Calculated properties

[r2SCAN + spin-orbit coupling] CrRh3Ga2 [P-3m1]: Cr orbital moment for magnetization along [123] = 0.012 μB, m_orb(Cr) for M ∥ a = 0.014 μB